DFT results

crystal	space group	case	functional	remark	result
Ta₃Al₃C₅	P6₃/mmc, No. 194	-0.5% uniaxial deformation along [1-100]	GGA-PBEsol	-	DOS within ~0.4 eV of EF 0.257 states/eV per atom; strain energy 0.393 meV/atom; uniaxial stress (+ tensile, − compressive) -1.823 GPa
simple cubic elemental antimony	-	-	TPSS	doubtful	DOS within ~0.4 eV of EF 0.503 states/eV per atom
Li3Ti8O16	P-4m2	-1.5% uniaxial strain along [001]	GFN1-xTB (tight binding)	-	DOS within ~0.4 eV of EF 0.436 states/eV per atom; strain energy 0.573 meV/atom; uniaxial stress (+ tensile, − compressive) -1.397 GPa
TiSiSb2O	Cm	-	r²SCAN	-	DOS within ~0.4 eV of EF 0.344 states/eV per atom